Nb$_2$Ga$_3$Al$_3$ [No. 115], Ta dopant on a Nb site, 1 in 8 | LDA (remark: doubtful: it includes the strain energy of another functional's geometry) | substitution energy 0.49 eV
Ca5Ga3 [Fmmm], Ba substituting for Ca (4-fold site), 1 in 20 | HSE (remark: doubtful: it includes the strain energy of another functional's geometry) | substitution energy 0.39 eV
Sr$_2$CaTaO$_6$ [No. 14], Y dopant on a Ca site, 1 in 4 | r²SCAN+SOC (remark: doubtful: it includes the strain energy of another functional's geometry) | substitution energy -4.33 eV
A15 V$_3$Au, As dopant on an Au site, 1 in 8 | HSE | substitution energy -2.73 eV
antiperovskite Ni$_3$ZnC, Ga dopant on a Zn site, 1 in 8 | r²SCAN | substitution energy -0.29 eV
Cr23C6 [Fm-3m], Mn substituting for Cr (3-fold site), 1 in 23 | GGA-PBEsol | substitution energy -0.09 eV
TiPtCu$_4$ [No. 216], Hf dopant on a Ti site, 1 in 4 | HSE | substitution energy -0.83 eV
ScBi3Sb2Te9 [P3m1], Sn substituting for Bi (site 3 of 3), 1 in 9 | rVV10 | substitution energy 0.01 eV